a-SiO2 with a surface fluorine concentration of 4.1 at./nm², etch step (*O)3SiF + HF(g) + HF(g) → (*O)2SiF2 + *OH + HF(g) (HF breaking the Si-O back bond, with a second HF as the proton's relay), at the Si that starts bonded to F at 1.56, O at 1.61, O at 1.62 and O at 1.64 Å, whose 1.64 Å bond breaks, 1.45 nm² cell | rev-vdW-DF2//r²SCAN+rVV10 (remark: not checked against measurements; one patch of a glass that a learned potential made; one site of one small amorphous model; the surface is metastable, as it has a lower form) | co-adsorption energy of both molecules before reaction (negative if bound): -0.70 eV | reaction energy (from the separated reactants to the separated products): -1.18 eV | reaction energy (from the separated reactants to the separated products, at the best site found): -1.28 eV | reaction energy (from the separated reactants to the adsorbed products, before desorption): -1.50 eV | desorption energy of the gaseous product: 0.32 eV
rutile stannic oxide, Sb atom occupying a Sn lattice site paired with a missing Sn atom, charge -2, spin 1/2, about C1 symmetry, nucleus: Sn with 6 O at 1.94 to 2.10 Å, 4.73 Å from the atom with the most spin | PBEsol on HSE06 geometries (remark: not fully relaxed; the isotropic part lacks core polarization) | isotropic ¹¹⁹Sn hyperfine coupling a: 36.0 MHz | axial ¹¹⁹Sn hyperfine coupling b (A∥ = a + 2b): -3.03 MHz
the aqueous cleavage of the Ga-N bond of Ga(NH2)2(NH3)-NHGa(NH2)2(NH3) (a cluster model of GaN) by H2O2 (keeping its O-O bond), 3 further explicit waters, etchant at 1 mol/L, an alternative to the lowest path found, a path on which the metal first binds the new group | LC-ωPBE-D3(BJ)/SMD//B3LYP-D4 (remark: this method missed its lab check; the metal has fewer neighbors than in many solids, so may react far more easily than its film; the metal may hold too few waters; ωB97M-V's barriers on metals are below measured ones; forms with a further bridge, which can be much lower, were left out) | Gibbs energy barrier at 25 °C (largest rise from the reactants or any minimum reached first): 45.9 kJ/mol
bare MgO film surface, (100) orientation, reaction AlMe3 → AlMe2* + Me* (dissociative adsorption), 1.41 nm² cell | HSE06-D3(BJ)//r²SCAN+rVV10 (remark: not checked against measurements) | adsorption energy before reaction (negative if bound): -2.31 eV | reaction energy (from the separated reactants to the product): -0.25 eV
gaseous LaH(tBu)2⁺, doublet, cation of: bis(tert-butyl)hydridolanthanum | ωB97X-D3(BJ) | Hirshfeld charge on the La atom: 0.80 e | Hirshfeld charge on the lone H on the central La: -0.25 e | least positive Hirshfeld charge on one tert-butyl ligand: 0.02 e | most positive Hirshfeld charge on one tert-butyl ligand: 0.43 e | Hirshfeld spin population on the La atom: 0.11 | Hirshfeld spin population on the lone H on the central La: 0.01
bixbyite In2O3 (space group Ia-3), Hg on In's site, on the In site with 6 O neighbours at a mean 2.19 Å, net spin 1 μB at charge 0 and 0 μB at charge -1 | DD-r²SCAN (remark: the host also self-traps holes; such barriers missed their lab check, and real ones can be far lower) | Marcus capture barrier (hole capture at charge -1): 0.33 eV
otherwise H-terminated Si(001)-(2×1), reaction BH2* + H* → BH* + H2(g) (elimination from an adsorbed fragment; the group's H leaves with the other site's H) at neighbouring atoms of two dimers in one row (Si-BH2 and Si-H), 2.36 nm² cell | ωB97M-V//r²SCAN+rVV10 (remark: not checked against measurements) | reaction energy (to the separated products): 1.32 eV
5-atom antimony cluster supported on the bare (10-10) surface of wurtzite ZnO, lowest flat-lying form | r²SCAN+rVV10 (remark: the flat form isn't level) | shortest Sb-Sb distance within the cluster: 2.76 Å | shortest distance to a surface O atom: 2.09 Å | net Bader charge on the cluster: 0.67 e | net Hirshfeld spin moment on the cluster: 0.6 μB | adhesion energy against the free cluster frozen in this shape (positive if bound): 4.27 eV
Ru2Si (space group Pnma), off-center N on Si's site | RPBE + defect scattering theory (remark: not checked against measurements) | residual resistivity in the dilute limit (averaged over directions): 28.1 μΩ cm per at.%
Hf2Si2O5N2 with an amorphous structure, one He atom, at one cell's bottleneck, in a ring of 2 Hf, 2 Si, 2 N and 2 O atoms, centred 1.84 Å from the nearest atom of the undisturbed glass, closest contact He to O 2.06 Å | r²SCAN on r²SCAN+rVV10 geometries (remark: not checked against measurements; a learned potential made the glass) | barrier to permeation (highest point of the easiest path through the glass, relative to the free gas): 1.71 eV
polar Pca2_1 Hf0.5Zr0.5O2(001) slab between the (110) faces of two molybdenum electrodes shorted together, 8 cation planes thick, ordered alloy, bcc Mo strained to fit the film, single domain, polarization counted from cubic fluorite, with In in place of all the outermost cations and 1/2 O removed for each outermost cation at its top interface, polarized toward the top interface | LDA on r²SCAN+rVV10 geometries (remark: the same calculation in HSE06 missed its lab check; an interface reacted) | electron barrier (interface that the polarization points away from): 1.40 eV | electron barrier (interface that the polarization points toward): 1.97 eV | hole barrier (interface that the polarization points away from): 2.60 eV | hole barrier (interface that the polarization points toward): 2.03 eV
a-In-Ga-O (cation ratio In:Ga = 2:1), In atom (with a share of the trapped electrons; neighbours O at 2.19, 2.22, 2.28 and 2.42 Å; nearest metal Ga at 2.94 Å; 1.74 Å from the defect) at an O vacancy (charge 0; the missing O was bonded to 3 In; nearest metals In at 1.7 Å, In at 2.0 Å, In at 2.2 Å, In at 3.2 Å and In at 3.3 Å) | LAK on r²SCAN geometries (remark: such values missed their lab check, which had only other elements; a learned potential made the glass) | quadrupole coupling C_Q of ¹¹⁵In: -245 MHz | field-gradient asymmetry η: 0.65